DFT results

When a C atom (in a molecule with no bond to the surface; bonded to 2 H, N and C; one of 3 alike) of intact adsorbed NEt3 on a-SiO2 with OH coverage of 4.1 nm⁻² (adsorbed at a surface density of 0.69 × 10¹⁴ per cm²) is calculated with PBEsol ΔSCF on r²SCAN+rVV10 geometries (remark: not checked against measurements; one small patch, and a learned potential made the glass; the surface is metastable, as it has a lower form; at best metastable, as a reacted form is lower), the core-level C 1s binding-energy shift (relative to C bonded to 2 H, N and C in gaseous NEt3) is 0.18 eV.
We ran harmonic transition-state theory on rev-vdW-DF2 on SiClF2(a) → SiF2(a) + Cl(a) on the Si-terminated (110) face of Mo3Si (remark: this method missed its lab check on barriers) and found that its decadic logarithm of the forward rate coefficient in s⁻¹ at 200 °C is 8.4, its decadic logarithm of the forward rate coefficient in s⁻¹ at 300 °C is 9.3, its decadic logarithm of the forward rate coefficient in s⁻¹ at 400 °C is 9.9 and its log10 of the reverse reaction rate per site in s⁻¹ at unit coverages and 300 °C is 11.8.
We ran PBE0-D3(BJ) on gaseous HfCl3(acac) (acac: acetylacetonato) and found that its total dipole moment is 7.97 D, its orbital energy of the HOMO is -8.03 eV, its computed ε_LUMO − ε_HOMO is 5.37 eV, its zero-point vibrational energy is 305.8 kJ mol⁻¹, its S⦵(298 K) is 516 J/(mol K) and its harmonic vibrational frequency of the most intense IR band is 1647 cm-1.
We ran DFT-PBEsol on Mo_3 on bare Si(100)-p(2×2) featuring buckled surface dimers, no passivation (lowest total energy among the structures sampled, no cluster-surface reaction) (remark: the same calculation in r2SCAN+rVV10 missed its lab check; may include a change of the surface itself; an atom lies within the surface; rests on an intact structure that is metastable against reacting with the surface) and found that its energy per atom to break the cluster up completely into isolated adatoms on the surface is 0.13 eV, its ΔE for detaching one adatom to infinite separation on the surface is 0.58 eV, its formation energy per atom with respect to bulk metal is 1.38 eV and its binding energy per atom relative to free atoms (positive = bound) is 5.74 eV.
When an O atom (bonded to 4 In; 3.82 Å from the defect) at an O vacancy holding two H (charge +2; as one H on metal and a hydroxyl; the missing O was bonded to 1 In and 2 Ga; nearest metals Ga at 1.7 Å, Ga at 2.2 Å, In at 2.4 Å, In at 3.2 Å and Ga at 3.4 Å) in amorphous In-Ga mixed oxide with a molar In-to-Ga ratio of 3:1 is calculated with DFT-r2SCAN (remark: such values missed their lab check; a learned potential made the glass; includes a lasting rearrangement of the glass), the ¹⁷O C_Q is 1.20 MHz and the EFG tensor asymmetry is 0.48.
We ran DFT-PBEsol on the P21/c monoclinic phase of HfO2 with Be dopants at 6.25% of cation sites and charge-neutralizing O vacancies at 3.12% of sites (fully relaxed Hf30Be2O62 supercell, one special quasi-random structure) and found that its direction-averaged clamped-strain static permittivity is 16.9, its lowest principal clamped static permittivity ε^S is 14.5, its median principal value of the static relative permittivity tensor, constant strain is 17.3 and its highest principal static k value at fixed strain is 18.8.
When In at the Sc position in cubic Al3Sc (space group Pm-3m) is calculated with RPBE (remark: not checked against measurements), the ΔE_f relative to the most stable In site (Al-rich limit set by E_f = 0 for a native defect) is 0.49 eV, the ΔE_f relative to the most stable In site (Sc-rich limit set by E_f = 0 for a native defect) is 3.46 eV and the defect formation energy relative to the lowest-energy In site, with chemical potentials halfway between their extremes is 1.97 eV.
We ran r²SCAN on r²SCAN+rVV10 geometries on the reaction Si-F + H2O → Si-OH + HF of one molecule with one Si-F bond in amorphous silicon oxyfluoride (SiOF) whose F atomic fraction is 7% (represented by Si36F8O68) (avg. over 3 typical bond sites) (remark: the same calculation in r2SCAN+rVV10 missed its lab check on reaction energies; the glass is a bond-switching model) and found that its ΔE_rxn (vs. free molecule + empty glass, by-product removed to the gas phase, negative = favourable) is 0.36 eV.
We ran rev-vdW-DF2 on Mo(OH) surface species on an MoSi2(112) slab (tetragonal, Si-terminated) and found that its nearest surface Si distance from adsorbate Mo is 2.50 Å, its shortest bond from adsorbate Mo to surface Mo is 3.24 Å, its adsorbate Mo–O bond length is 1.89 Å and its adsorbate O–H bond length is 0.97 Å.
When an O atom (bonded to Mo) of intact adsorbed MoO2Cl2 on pristine anatase TiO2(101) (adsorbed at a surface density of 0.86 × 10¹⁴ per cm²) is calculated with HSE06 ΔSCF on r²SCAN+rVV10 geometries (remark: not checked against measurements; partly dissociated, with a bond stretched by over 18%), the ΔE_B(O 1s) relative to Mo-bonded O in MoO2Cl2 gas is -1.61 eV.
When the gas-phase reaction RuCpI(CO)2 → RuCpI(CO) + CO is calculated with a collision-limit estimate on PBE0-D3(BJ) (remark: not checked against measurements), the common logarithm of an upper bound on the high-pressure-limit rate constant in s⁻¹ at 200 °C is -2.1, the common logarithm of an upper bound on the high-pressure-limit rate constant in s⁻¹ at 300 °C is 1.5 and the common logarithm of an upper bound on the high-pressure-limit rate constant in s⁻¹ at 400 °C is 3.9.
We ran scalar-relativistic PBE0 on a pair of neutral Ni and Xe atoms in vacuum (pair energy minus the sum of the isolated-atom energies, lowest state found) (remark: not checked against measurements) and found that its pair potential V(r) at r = 1.3 Å is 39.33 eV, its pair potential V(r) at r = 1.4 Å is 25.18 eV, its pair potential V(r) at r = 1.5 Å is 16.06 eV, its pair potential V(r) at r = 1.6 Å is 10.15 eV, its pair potential V(r) at r = 1.8 Å is 3.955 eV and its pair potential V(r) at r = 2 Å is 1.626 eV.
When Al at the coincidence interface between Ru(0001) and β-Si3N4(0001) (one solute per 1.58 nm² of interface, lattice-matched at 25:3 surface cells with a 30° twist, mismatch strain of 2.6% and 2.6% taken up by Si3N4) is calculated with DFT-r2SCAN (remark: not checked against measurements; an idealized interface, with no sites tried inside the Si3N4; may not be fully relaxed), the solute free-surface segregation energy, Ru fracture surface vs bulk Ru substitutional site (negative if favourable) is -1.11 eV.
We ran PBEsol + defect scattering theory on Os on the Al site in tetragonal Al3Os2 (space group I4/mmm) (Al 4e site) (remark: not checked against measurements; it's magnetic in only some functionals) and found that its direction-averaged residual resistivity per atomic percent in the dilute limit is 62.1 μΩ cm per at.%.
We ran collision-limit rate theory on CCSD(T)//ωB97X-D3(BJ) on the gas-phase ligand exchange NbCl5 + AlI3 → NbCl4I + AlClI2 (remark: not checked against measurements; no saddle was found, and the real rate may be far lower) and found that its upper bound on log10(k_∞/cm³ molecule⁻¹ s⁻¹) at 100 °C is -9.8, its upper bound on log10(k_∞/cm³ molecule⁻¹ s⁻¹) at 200 °C is -9.7, its upper bound on log10(k_∞/cm³ molecule⁻¹ s⁻¹) at 300 °C is -9.7 and its upper bound on log10(k_∞/cm³ molecule⁻¹ s⁻¹) at 400 °C is -9.6.
We ran rev-vdW-DF2 on Ru(Me-amd)2(CO)2 adsorbed on Ru(10-15) precovered with 5.9 CO per nm² (1.69 nm² cell, Me-amd: N,N'-dimethylacetamidinate) (remark: this method missed its lab check on clean surfaces) and found that its binding energy to the surface (negative if bound) is -5.19 eV.